DFT results

tetragonal (P42/nmc) Hf0.5Zr0.5O2 with Sr on 3.12% of the cation sites and compensating vacancies on 1.56% of the O sites (clamped to the polar phase's (111) plane at 0% biaxial strain, in its own lowest orientation, one quasi-random Zr16Hf15SrO63 cell) was studied in r²SCAN+rVV10, where its average Bader charge per Sr atom equals 1.59 e, its average Bader charge per Hf atom equals 2.73 e, its average Bader charge per Zr atom equals 2.70 e and its average Bader charge per O atom equals -1.36 e. Within r²SCAN+rVV10, non-polar orthorhombic (Pbcn) HfO2 with Sr on 3.12% of the cation sites and compensating vacancies on 1.56% of the O sites (clamped to the polar phase's (001) plane at -2% biaxial strain, in its own lowest orientation, one quasi-random Hf31SrO63 cell) is found to have an average Bader charge per Sr atom of 1.60 e, an average Bader charge per Hf atom of 2.73 e and an average Bader charge per O atom of -1.37 e.